Task: estimate the r2SCAN+D4+SOC result for Cd5Cu [Pmmm, no. 47].
Answer: volume 19.3 A^3/atom